First-principles data

Si at an Zr site in a-Zr₄₁Si₁₁N₄₈, sample mean, one value per site / PBEsol on r²SCAN geometries (remark: not checked against measurements; a learned potential made the glass; sites were chosen for an easy hop of the host's atom) / vacancy-mediated migration barrier into an adjacent Zr vacancy: 1.47 eV